crystal, symmetry, case, method, substitution energy [eV]
Mg2ZnO3, "P4/mmm, no. 123", "Cd_{Zn} center, 1 in 8", PBEsol, 1.4